formula  space group  system  theory  remark  result  measured
tetragonal AgInSe2 (110)  -  film thickness 13.1 Å  DFT-r2SCAN  -  electron affinity (EA) 4.66 eV  -
Al1 B1 N2 (11-20)  P3m1, No. 156  film thickness 7.1 Å  PBE+D3(BJ)  -  E_vac − E_VBM 4.94 eV  -
Ge3 Si5  P-43m, No. 215  -  r²SCAN+rVV10  doubtful: it includes the strain energy of another functional's geometry  formation energy per atom 0.02 eV atom⁻¹  -
N3 Nb2 (10-10)  P-3m1, No. 164  film thickness 10.4 Å  rev-vdW-DF2  -  density of electronic states g(E) within roughly 0.2 eV on either side of the Fermi level 0.313 states/eV per atom  -
rutile RuO2  -  Nb replacing Ru, on 1 of 8 sublattice sites  DFT-PBE  -  density of electronic states g(E) within roughly 0.4 eV on either side of the Fermi level 0.647 states/eV per atom  -
As2 C2 Te1  P-3m1, No. 164  freestanding sheet, 2-layer-thick film  r²SCAN+D3(BJ)  -  vacuum work function 4.74 eV  -
rutile-type ZrO2 (100)  -  film thickness 4.9 Å  SevenNet-l3i5 (machine-learned potential)  -  surface energy per unit area 1.00 J m⁻²  ZrO2 (amorphous): mean surface energy = 0.7 J/m² (surface enthalpy, derived from calorimetric data)
Al4 Ni3  P-1, No. 2  neutral Al vacancy defect (site 1 of 2), 35 atoms per supercell  DFT (LDA)  -  density of electronic states g(E) within roughly 0.4 eV on either side of the Fermi level 0.521 states/eV per atom  -